Formula, Space group, Case, experiment, Functional, Remark, Result
orthorhombic NiGe, Pnma, "(010) surface, 5.2 Å film", -, GGA-PBE, -, computed band gap 0.00 eV
Fe6CoPdNi2, "P4mm, No. 99", -, -, r²SCAN, -, density of states within about 0.4 eV of the Fermi level 0.699 states/eV per atom; spin polarisation near the Fermi level -64.20 %; largest spin moment on one atom 3.165 μB
defect chalcopyrite ZnGa2Te4, I-4, "Pb substituting for Ga (site 1 of 2), 1 in 10", -, GGA-PBE, doubtful, substitution energy 1.04 eV
ordered Sn0.125Si0.375Ge0.5, "I-42m, No. 121", "neutral Sn self-interstitial (Sn_i), 32-atom host supercell", -, r²SCAN, -, largest shift of a host atom 2.457 Å
A-type Y2O3, "P-3m1, No. 164", "(0001)-oriented surface, film thickness 17.4 Å", Y2O3 (Ia-3): electron affinity 1.84 eV, r²SCAN, -, electron affinity 1.73 eV
Hg2MgSeTe2, I-4m2, "(100) surface, 6.9 Å film", -, HSE06, -, ionization potential 5.69 eV
Ta3CN2, "P-6m2, No. 187", "neutral C vacancy (VC), 24 atoms per supercell, pure elements as reference", -, GGA-PBE, -, formation energy 2.10 eV
AuAg, "R-3m, No. 166", -, -, GGA-PBE, -, lattice constant a 2.930 Å; lattice constant c 14.49 Å; density 14.10 g/cm³; mean distance to the nearest neighbour 2.930 Å; shortest distance between two atoms 2.930 Å
Nb4CN2, "I-4m2, No. 119", -, -, GGA-PBEsol, -, density of states within about 0.2 eV of the Fermi level 0.466 states/eV per atom; shear modulus (Hill average) 158.2 GPa; Young's modulus (Hill average) 401.6 GPa; elastic constant C11 647.0 GPa; elastic constant C12 105.2 GPa; elastic constant C13 135.0 GPa
HgAs2O6, P-31m, "(11-20) surface, 9.9 Å film", -, GGA-PBE, -, electron affinity 5.33 eV
Fe4MnCo2Pt, "P4/mmm, No. 123", -, -, PET-OMat-S (machine-learned potential), -, volume 12.2 Å³/atom
SrPtIn2, "Cmcm, No. 63", "(001)-oriented surface, film thickness 8.0 Å", -, MACE-MPA-0 (machine-learned potential), -, surface energy 0.72 J/m2
Ge2Si5, "P1, No. 1", "neutral Ge-on-Si antisite defect (GeSi) (site 9 of 10), 28-site supercell, μ_Si at the Si-rich limit", -, GGA-PBE, doubtful: it includes the strain energy of another functional's geometry, formation energy -0.01 eV
InGa2AlPN3, "Pm, No. 6", -, -, GGA-PBEsol, -, mean distance from N to its 4 nearest neighbours 2.041 Å; mean distance from P to its 4 nearest neighbours 2.321 Å
SnSi2O6, "C2, No. 5", -, -, GGA-PBEsol, -, mean distance from O to its nearest neighbour 1.630 Å
MgCd2Zn3O6, "C2, No. 5", -, -, r²SCAN, -, computed smallest direct gap 0.953 eV